{"formula": "amorphous InGaZnO4 (cooled at 3 K/ps)", "case": "O vacancy (charge +1; the missing O was bonded to 2 In and 1 Zn; nearest metals In at 2.0 Å, In at 2.1 Å, Zn at 2.1 Å, Ga at 2.9 Å and Zn at 3.4 Å)", "xc": "HSE06 on r²SCAN geometries", "remark": "not checked against measurements; a learned potential made the glass; this form is never the stable one in HSE06", "standard deviation of the whole ESR pattern from In, Ga and H hyperfine splittings [mT]": 374.6, "standard deviation of the whole ESR pattern from In, Ga and H hyperfine splittings (without the nucleus that adds most) [mT]": 101.0, "participation ratio of the spin (as a share of a cell of about 170 atoms)": 0.044}